First-principles data

When Pd5Se (space group C2/m) is calculated with vdW-DF2 (remark: doubtful: it includes the strain energy of another functional's geometry), the E_form is 0.10 eV per atom.
We ran r2SCAN+rVV10 on a sheet of Zr2TiPdTe8 (space group Pm) (1 layer) and found that its E_form is -0.69 eV per atom.
We ran r2SCAN+rVV10 on MgZrNi (space group P6̄2m) and found that its E_form is -0.18 eV per atom.
We ran WC on Pb₂SeTe (space group Imma) (remark: doubtful: it includes the strain energy of another functional's geometry) and found that its E_form is -0.42 eV per atom.
When Cs₂HgF₆ (space group Fm3̄m) is calculated with HSE06 (remark: doubtful: it includes the strain energy of another functional's geometry), the E_form is -1.69 eV per atom.
We ran r²SCAN on an ultrathin sheet of ZrSn₂SSe₅ (space group Cm) (1 layer) (remark: doubtful: it includes the strain energy of another functional's geometry) and found that its E_form is -0.77 eV per atom.
When Sc₇InN₈ (space group P4/mmm) is calculated with BEEF-vdW (remark: doubtful: it includes the strain energy of another functional's geometry), the E_form is -1.60 eV per atom.
When In₃Ga₃STe₅ (space group Cm) is calculated with HSE06+D3(BJ) (remark: doubtful: it includes the strain energy of another functional's geometry), the E_form is -0.41 eV per atom.
When BaSr2TiAl2O9 (space group P-3m1) is calculated with WC (remark: doubtful: it includes the strain energy of another functional's geometry), the E_form is -2.98 eV per atom.
When Ta₃V₃Pt₂ (space group R32) is calculated with AM05 (remark: doubtful: it includes the strain energy of another functional's geometry), the E_form is -0.42 eV per atom.
When CoPtNiAl (space group R3m) is calculated with r²SCAN (remark: doubtful: it includes the strain energy of another functional's geometry), the E_form is -0.18 eV per atom.
We ran HSE06 on Ti₂V₆C₄As₃P (space group Cm) (remark: doubtful: it includes the strain energy of another functional's geometry) and found that its E_form is -0.82 eV per atom.